Calculated properties

r²SCAN run on hexagonal La2O3 (space group P-3m1, no. 164), Y(La)-Si(La) associate, charge +1, C1 but nearly Cs symmetry, local vibrational mode: the 3rd highest of 4, mainly a stretch of O-Si finished: share of the mode's kinetic energy (on an O 1.67 Å from the defect's Si) = 0.64, share of the mode's kinetic energy (on the defect's Si) = 0.18, share of the mode's kinetic energy (on an O 1.66 Å from the defect's Si, the higher in share of 2 such) = 0.07, share of the mode's kinetic energy (on an O 1.64 Å from the defect's Si) = 0.07, share of the mode's kinetic energy (on an O 1.66 Å from the defect's Si, the lower in share of 2 such) = 0.04
rev-vdW-DF2//r2SCAN+rVV10 run on bulk crystalline LiF (space group Fm-3m), etch reaction LiF(s) + CH3COOH(g) → Li(CH3COO)(g) + HF(g) (remark: only r2SCAN+rVV10 has a lab check's verdict) finished: overall reaction energy per atom removed = 2.41 eV
binary-encounter-Bethe (BEB) theory on G0W0 levels//ωB97X-D3(BJ) run on gaseous SiH2Et, name: ethyldihydridosilicon (remark: not checked against measurements) finished: total electron-impact ionization cross section at 10 eV = 0.266 Å², total electron-impact ionization cross section at 12 eV = 0.635 Å², total electron-impact ionization cross section at 15 eV = 1.88 Å², total electron-impact ionization cross section at 20 eV = 4.44 Å², total electron-impact ionization cross section at 30 eV = 7.92 Å², total electron-impact ionization cross section at 50 eV = 10.3 Å²
PBEsol run on P21/c Hf0.5Zr0.5O2 with 3.12% of the cations replaced by Y and 3.12% by P, relaxed lattice parameters and positions (zero stress), one Hf15Zr15YPO64 SQS, no configurational averaging finished: mean static permittivity (at fixed strain) = 19.5, lowest principal static permittivity (at fixed strain) = 16.5, middle principal static permittivity (at fixed strain) = 20.4, highest principal static permittivity (at fixed strain) = 21.8
r²SCAN run on Σ3 (112) symmetric tilt boundary with [1-10] tilt axis in face-centered cubic copper (remark: not checked against measurements) finished: work of separation to the crystal's plain, relaxed faces = 2.92 J/m², work of cleaving the perfect crystal on the boundary's planes = 3.59 J/m²
r2SCAN on HSE06 geometries run on anatase (TiO2), substitutional vanadium impurity at the Ti site, charge +2, spin 1/2, about C1 symmetry, nucleus: Ti with 6 O at 1.88 to 2.23 Å, 2.23 Å from the atom with the most spin (remark: hardly checked against measurements for such a metal; a lower, rearranged state exists; in a test radical the isotropic part was over 25% off the all-electron value) finished: isotropic ⁴⁷Ti hyperfine coupling a = 2.83 MHz, axial ⁴⁷Ti hyperfine coupling b (A∥ = a + 2b) = 0.10 MHz
r²SCAN run on a-InZnO (In:Zn = 1:2), Zn atom (neighbours O at 1.94, 1.96 and 2.03 Å; H at 1.66 Å; nearest metal Zn at 2.95 Å; 1.66 Å from the defect) at an O vacancy holding one H (charge +1; as H on metal; the missing O was bonded to 4 Zn; nearest metals Zn at 1.8 Å, Zn at 1.8 Å, Zn at 2.0 Å, Zn at 2.4 Å and Zn at 3.1 Å) (remark: such values missed their lab check; a learned potential made the glass) finished: quadrupole coupling C_Q of ⁶⁷Zn = -13.1 MHz, field-gradient asymmetry η = 0.81
harmonic transition-state theory on optB88-vdW//rev-vdW-DF2 run on reaction Cu(P(CH3)3)(Cp)* → Cu(P(CH3)3)* + (Cp)* on Al-terminated θ-CuAl2(001) precovered with 21.9 Cu per nm², periodic surface cell of 1.83 square nanometres (remark: the same calculation in rev-vdW-DF2 missed its lab check on clean surfaces' barriers; the layer has a lower arrangement that the search missed; the saddle has no imaginary mode on a rigid slab; the layer is metastable; may be too fast, as any rise to the separated fragments isn't counted) finished: log10 of the reaction probability per collision from the gas (300 °C) = 0.0
r²SCAN run on Ti substituting for Ni at the (111) twin boundary in MnP-type NiSi, 2.63 solute atoms per nm² finished: shortest Ti-Si distance = 2.52 Å, shortest Ti-Ni distance = 2.59 Å, Bader charge of the Ti solute = 1.30 e, expansion normal to the boundary, relative to the clean one = 0.09 Å
HSE06 run on As dangling bond backed by one each of Al, Ga and In, with an Br atom added, near the interface of Al2O3 on As-terminated In0.5Ga0.5As(001), 0.8 Å inside In0.5Ga0.5As from interface 2, where its bottom As-terminated (001) surface meets Al2O3 (remark: one site in one model; shallow levels aren't counted; a lower structure may be missing; the passivant doesn't stay bonded at the defect; the defect moves or rebonds away from this site) finished: stable charge across the gap of In0.5Ga0.5As = -1 e
PBEsol run on N at the coincidence interface of Cu(111) with Mo(110), one solute atom per 1.11 nm², matched at 10:8 surface cells, rotated by 5.3°, Mo strained by 0.3% and -1.7% (remark: the same calculation in r2SCAN missed its lab check; an idealized interface, with no sites tried inside the Mo; the conductor would break within itself first) finished: Rice-Wang change in the work of separation per solute atom (negative if embrittling) (solute on the Mo fracture surface) = -1.39 eV
HSE06 run on low quartz (SiO2), S(O)-Ge(Si) associate, most favourable atomic arrangement for each defect charge (remark: not checked against measurements) finished: transition level above valence band (+1/0) = 1.28 eV, pressure coefficient of the transition level's height above the valence band (+1/0) = 70 meV/GPa, pressure coefficient of the transition level's depth below the conduction band (+1/0) = 35 meV/GPa
r2SCAN on HSE06 geometries run on 4H-SiC (space group P63mc), Cl on C's site next to N on C's site, 4H polytype, charge -1, spin 1/2, on the hexagonal site of C and the hexagonal site of C, about C1 symmetry, nucleus: Si with 4 C at 1.88 to 1.89 Å, 2.68 Å from the atom with the most spin (remark: rough, as it's sensitive to the k-mesh; the isotropic part lacks core polarization) finished: isotropic ²⁹Si hyperfine coupling a = -27.7 MHz, axial ²⁹Si hyperfine coupling b (A∥ = a + 2b) = -1.25 MHz
HSE06-D3(BJ)//r2SCAN+rVV10 run on hydroxylated monoclinic HfO2(-111), with 2.3 terminal OH and 2.3 bridging OH per nm², reaction O-Hf(OtBu)3* + H2O → O-Hf(OH)(OtBu)2* + tBuOH (co-reactant's ligand exchange; following O-H* + Hf(OtBu)4 → O-Hf(OtBu)3* + tBuOH; the grafted Hf is bonded to two O of the surface), 1.31 nm² cell (remark: r2SCAN+rVV10 missed its lab check on barriers; a higher saddle may lie on the way; the barrier may be largely the molecule's release from another site; the saddle may be that of another motion) finished: activation barrier (from the adsorbed state) = 1.45 eV, transition-state energy (relative to the separated reactants) = 0.19 eV, reverse barrier (from the adsorbed products) = 1.62 eV
ωB97M-V/SMD//B3LYP-D4 run on the aqueous cleavage of the Ge-Ge bond of GeH2(GeH3)-GeH3 (a cluster model of germanium) by OH⁻, 2 further explicit waters, etchant at 1 mol/L, direct path with no adduct (remark: this method missed its lab check; ωB97M-V's barriers for Ge and SiGe are far above those from measured etch rates) finished: Gibbs energy barrier at 25 °C (largest rise from the reactants or any minimum reached first) = 96.9 kJ/mol, log10 of the Eyring rate per bond in s⁻¹ (25 °C, 1 mol/L of etchant) = -4.2, log10 of the second-order Eyring rate constant per bond in L mol⁻¹ s⁻¹ (25 °C, dilute limit) = -4.2
HSE06 run on ordered Hf0.5Zr0.5O2 (space group Pc, no. 7), Rh(Hf) center, polar orthorhombic phase, Hf and Zr in alternate (001) planes, charge 0, spin 1/2, about C1 symmetry, nucleus: O with 1 Hf at 2.02 Å and 2 Zr at 2.02 to 2.13 Å, 2.81 Å from the atom with the most spin finished: principal ¹⁷O hyperfine value (smallest in size) = -4.21 MHz, principal ¹⁷O hyperfine value (middle in size) = -4.39 MHz, principal ¹⁷O hyperfine value (largest in size) = -12.1 MHz, core-polarization part of the isotropic ¹⁷O hyperfine coupling = 1.82 MHz
r2SCAN ΔSCF on HSE06 geometries run on Hf0.5Zr0.5O2 on Si(001) with an interfacial SiO2 layer, O atom (bonded to 1 H at 0.97 Å, 1 Si at 1.68 Å and 1 Zr at 2.36 Å; bonded to the added H; 0.3 Å into the amorphous Hf0.5Zr0.5O2 from the SiO2/Hf0.5Zr0.5O2 interface nearest the channel's lower face) at interstitial H (charge +1; 1.0 Å into the amorphous Hf0.5Zr0.5O2 from the SiO2/Hf0.5Zr0.5O2 interface nearest the channel's lower face) in a stack (remark: atoms' shifts narrowly missed their lab check; one small model of the interface; a final state kept from drawing electrons into an empty level) finished: core-level O 1s binding-energy shift (relative to the same atom without the defect) = 3.18 eV
r2SCAN+rVV10//rev-vdW-DF2 run on the reaction CH3NCH2* → CH3N* + CH2* on Co/Si-terminated CoSi2(110) (remark: the same calculation in rev-vdW-DF2 missed its lab check) finished: activation barrier from the adsorbed reactant = 0.74 eV, energy of the transition state relative to the gas-phase reactant = -1.35 eV
LAK with a full core hole on r2SCAN geometries run on low-density amorphous structure of InGaZnO4 at 4.75 grams per cubic centimetre, O atom (neighbours In at 2.01 Å (which has 5 O), In at 2.09 Å (6 O), In at 2.11 Å (6 O)), defect-free, melt-quenched sample 6, broadened by 1 eV, energy scale aligned to the experimental peak of ZnO (remark: such values missed their lab check; a learned potential made the glass) finished: onset of the O K-edge absorption (where the cross-section reaches 0.25 Mb) = 531.49 eV, centroid of the O K-edge absorption (over 528 to 548 eV) = 538.12 eV, peak energy of the O K-edge absorption (1st of 2 peaks) = 533.6 eV, peak energy of the O K-edge absorption (2nd of 2 peaks) = 537.8 eV
r2SCAN ΔSCF on r2SCAN+rVV10 geometries run on bare, unpassivated (100) TiN, Zr atom (in C9H24N3Zr; bonded to 3 N, and to N of the surface) of the adsorbed product of the step Zr(NEtMe)4 → Zr(NEtMe)3* + NEtMe*, surface coverage 0.86 nm⁻² (remark: not checked against measurements; the product may have lower forms; less sure for a transition metal in a compound) finished: core-level Zr 3d5/2 binding-energy shift (relative to Zr bonded to 4 N in gaseous Zr(NEtMe)4, after adding the adsorbate-free surface's work function) = -2.29 eV, initial-state part of the Zr 3d5/2 shift (relative to Zr bonded to 4 N in gaseous Zr(NEtMe)4, after adding the adsorbate-free surface's work function) = 0.57 eV, final-state (screening) part of the Zr 3d5/2 shift (relative to Zr bonded to 4 N in gaseous Zr(NEtMe)4, after adding the adsorbate-free surface's work function) = -2.86 eV
HSE06 run on beta-Ga2O3 (space group C2/m, no. 12), O(i)-Sn(Ga) associate, charge 0, spin 1/2, on the Ga site with 6 O at a mean 2.00 Å, about C1 symmetry, nucleus: O with 3 Ga at 1.84 to 1.93 Å, 2.15 Å from the atom with the most spin (remark: this charge is never the stable one) finished: isotropic ¹⁷O hyperfine coupling a = -56.8 MHz, axial ¹⁷O hyperfine coupling b (A∥ = a + 2b) = -29.5 MHz, quadrupole coupling eQVzz/h of ¹⁷O = 4.02 MHz, field-gradient asymmetry η = 0.37, net spin on the atom (in its Voronoi cell) = 0.164 electrons, net s spin on the atom (in its PAW sphere) = 0.008 electrons
binary-encounter-Bethe (BEB) theory on G0W0 levels//ωB97X-D3(BJ) run on gaseous WS, name: tungsten monosulfide (remark: not checked against measurements; a ground state's spin is unsure) finished: total electron-impact ionization cross section at 50 eV = 11.1 Å², total electron-impact ionization cross section at 70 eV = 10.9 Å², total electron-impact ionization cross section at 100 eV = 10.1 Å², total electron-impact ionization cross section at 200 eV = 7.49 Å², total electron-impact ionization cross section at 500 eV = 4.20 Å², total electron-impact ionization cross section at 1000 eV = 2.50 Å²
optB88-vdW//rev-vdW-DF2 run on C6H6 on the (111) surface of platinum (remark: the same calculation in rev-vdW-DF2 missed its lab check on binding energies) finished: harmonic free energy of adsorption at 10 Pa (200 °C) = -0.48 eV, harmonic free energy of adsorption at 10 Pa (300 °C) = -0.20 eV, harmonic free energy of adsorption at 10 Pa (400 °C) = 0.08 eV
r²SCAN run on BAs (space group F-43m, no. 216), (111)[11-2] shear superimposed on a constant hydrostatic tensile stress of 2 GPa, other stress components relaxed, stress and strain relative to the hydrostatic state finished: distance between the B-As neighbours that the load stretches most (at 17.5% shear strain) = 2.118 Å, distance between the B-As neighbours that the load stretches most (at 21% shear strain) = 2.131 Å, distance between the B-As neighbours that the load stretches most (at 24.5% shear strain) = 2.145 Å, distance between the B-As neighbours that the load stretches most (at 28% shear strain) = 2.160 Å, distance between the B-As neighbours that the load stretches most (at 31.5% shear strain) = 2.177 Å, distance between the B-As neighbours that the load stretches most (at 35% shear strain) = 2.194 Å
HSE06 on r2SCAN geometries run on a-InGaO (In:Ga = 2:1), O atom (bonded to 3 In and 1 Ga at 1.86 to 2.50 Å), melt-quench model no. 4, without defects (remark: such values missed their lab check; a learned potential made the glass) finished: quadrupole coupling C_Q of ¹⁷O = -3.34 MHz
harmonic transition-state theory on r2SCAN+rVV10//rev-vdW-DF2 run on reaction SiH3CH3* → CH3* + SiH3* on Si-terminated TaSi2(10-12) precovered with 7.9 CH3 per nm², periodic surface cell of 1.53 square nanometres (remark: the same calculation in rev-vdW-DF2 missed its lab check on clean surfaces' barriers; the surface itself rearranges; the layer rearranges into a higher form than its reference, and a lower one may exist; the layer has a lower arrangement that the search missed; the barrier may be too high, as the path starts above the reactants' lowest state; counts from the reactant's rearranged layer; the top may be too high, as its layer is in a higher form than the reactant's; further bonds break past the saddle) finished: log10 of the backward rate constant in s⁻¹ (300 °C, per site at unit coverages) = -6.2
ωB97X-D3(BJ) run on the product complex of the gas-phase ligand exchange RhCl3 + GeH4 → RhHCl2 + GeH3Cl, singlet finished: Rh-Cl distance (bond that the reaction breaks) = 2.50 Å, Rh-Cl Mayer bond order (bond that the reaction breaks) = 0.42, Ge-H distance (bond that the reaction breaks) = 2.70 Å, Ge-H Mayer bond order (bond that the reaction breaks) = 0.00, Rh-H distance (bond that the reaction forms) = 1.49 Å, Rh-H Mayer bond order (bond that the reaction forms) = 0.93
RPBE//rev-vdW-DF2 run on Ni(CO)2* → Ni(CO)* + CO* on Ni-precovered, Si-terminated NiSi2(111) (15.6 Ni/nm²), periodic surface cell of 1.15 square nanometres finished: activation barrier from the adsorbed reactant = 0.65 eV, reverse activation barrier from the separately adsorbed products = 0.62 eV, energy of the transition state less that on the clean surface, both relative to the gas = -0.49 eV
r²SCAN run on a-InGaO (In:Ga = 1:2), O atom (bonded to 3 Ga; 2.76 Å from the defect) at interstitial H (charge -1; as H on metal; nearest metals Ga at 1.8 Å, In at 2.0 Å, In at 2.1 Å, Ga at 3.0 Å and Ga at 3.6 Å) (remark: not checked against measurements; a learned potential made the glass; usually not the lowest form at this charge; without the cell's charged background, about 0.2 eV higher per unit of positive charge; with the core hole its sign may differ) finished: initial-state O 1s binding-energy shift (relative to its element's mean in the defect-free film) = -0.07 eV, initial-state O 1s binding-energy shift (relative to the same atom without the defect) = -0.08 eV
HSE06 run on a Si dangling bond (backed by two Si and one Ge) with added F near the interface of nitrided SiO2 on Si0.75Ge0.25(110) strained to Si, 1.0 Å into the Si0.75Ge0.25 from interface 2 (remark: one site in one model; the site was built around H, so may be tight; a lower structure may be missing; not checked against measurements) finished: passivation reaction energy (negative if exothermic) exchanging atoms with F2 molecules (Fermi level at mid-gap of Si0.75Ge0.25) = -4.82 eV, passivation reaction energy (negative if exothermic) from HF, releasing 1/2 H2 (Fermi level at mid-gap of Si0.75Ge0.25) = -1.92 eV
PBEsol on rescaled r2SCAN geometries run on OsAl (space group Pm-3m, no. 221) (remark: not checked against measurements) finished: bulk ballistic conductance per area at 300 K (along [010]) = 1.27 ×10¹⁵ S/m²
r2SCAN-D4//ωB97X-D3(BJ) run on gas-phase reaction HfH2(CH3O)2 + H2 → HfH3(CH3O) + CH3OH (remark: the same calculation in ωB97M-V missed its lab check on activation energies; the saddle lies below the separated products) finished: activation enthalpy at 298 K (from separated reactants, singlet path) = 127.7 kJ/mol